Calculated properties

MgHg5Te6 (space group P3m1)
functional: DFT (r2SCAN)
length of lattice vector a: 4.635 Å
c-axis lattice parameter: 22.79 Å
density: 7.022 g/cm3
nearest-neighbor distance averaged over all atoms: 2.837 Å
shortest Mg nearest-neighbour distance: 2.808 Å
maximum first-shell Mg–neighbour separation r_max: 2.815 Å

monoclinic Be2 P3 Sb1 Si2 (space group #5)
functional: PET-OMAD-S (machine-learned potential)
remark: without LO-TO splitting
maximum zone-center phonon frequency (no LO-TO splitting): 589 1/cm

trigonal Ga3 Ge2 O14 Sr3 Ta1 (space group #150)
functional: r2SCAN+D3(BJ)
lowest Γ-point phonon frequency excluding acoustic modes (imaginary reported as negative): 58.88 1/cm
mean clamped-ion dielectric constant: 3.378
directionally averaged long-wavelength refractive index: 1.838
signed birefringence (nε − nω): 0.065

monoclinic Mn1 O4 Pt1 (space group #12)
functional: rev-vdW-DF2
Voigt–Reuss–Hill shear modulus: 45.17 GPa
aggregate Young's modulus Y (VRH): 111.7 GPa
highest spin moment of any atom: 2.833 μB
Poisson's ratio from the Hill-averaged bulk and shear moduli: 0.236

hexagonal Cu2 In1 Ni2 Sn1 (space group #187)
functional: PET-OMat-S (machine-learned potential)
remark: without LO-TO splitting
maximum zone-center phonon frequency (no LO-TO splitting): 219 1/cm

tetragonal Co1 In6 (space group #123)
functional: DFT (r2SCAN)
cell volume per atom: 23 A^3/atom

PbZnSeTe (space group P2/m)
functional: DFT (r2SCAN)
ΔEf: -0.4 eV/atom

monoclinic Mg1 Pb1 Sn1 Te3 (space group #15), C2 configuration, 71% heteroatomic pairs
functional: DFT (PBEsol)
cell volume per atom: 30 A^3/atom

orthorhombic Se1 Zr3 (space group #63)
functional: DFT (r2SCAN)
incompressibility: 117 GPa

orthorhombic Mg2 Sb2 Zn1 (space group #72)
functional: DFT (r2SCAN)
cell volume per atom: 24 A^3/atom

triclinic Co1 Mn1 Ni8 Pd2 (space group #2)
functional: hybrid DFT (HSE06)
magnetic moment: 1.1 μB per atom

monoclinic C6H18BGaO (space group #14), at 2 GPa
functional: HSE06+D3
electron band mass: 0.92 m_0